DFT results

DFT (PBEsol) predicts that a 6-atom rhenium cluster supported on β-Si3N4(10-10) bearing 4.5 NH2 and 4.5 NH per square nanometre (lowest-lying isomer found, unreacted with the support) (remark: the same calculation in r2SCAN+rVV10 missed its lab check; may include a change of the surface itself; rests on an intact structure that is metastable against reacting with the surface) has a ΔE for detaching one adatom to infinite separation on the surface of 7.73 eV, a dissociation energy into adsorbed 4-atom and 2-atom clusters of 7.75 eV and a dissociation energy into adsorbed 3-atom and 3-atom clusters of 8.97 eV.
PBEsol on HSE06 geometries gives a substitutional Pd impurity at the Ti site in rutile (titanium dioxide) (charge -1, spin 1/2, about D2h symmetry, nucleus: O with 3 Ti at 1.94 to 1.96 Å, 4.56 Å from the atom with the most spin, mean of 2 alike) an isotropic ¹⁷O hyperfine constant A_iso of -2.82 MHz, a ¹⁷O anisotropic HFCC A_aniso (A∥ = A_iso + 2A_aniso) of -1.26 MHz, a ¹⁷O nuclear quadrupole coupling e²Qq/h of 0.83 MHz and a Voronoi spin population of the atom of 0.009 electrons.